{"compound": "prereaction complex for gas-phase formation of Ir(CH3S)F5 and HF from IrF6 and CH3SH by protonolysis", "system": "2S + 1 = 4", "method": "ωB97X-D3(BJ)", "Ir-F distance (bond that the reaction breaks) [Å]": 1.95, "Ir-F Mayer bond order (bond that the reaction breaks)": 0.62, "H-S distance (bond that the reaction breaks) [Å]": 1.39, "H-S Mayer bond order (bond that the reaction breaks)": 0.85, "Ir-S distance (bond that the reaction forms) [Å]": 3.62, "Ir-S Mayer bond order (bond that the reaction forms)": 0.03}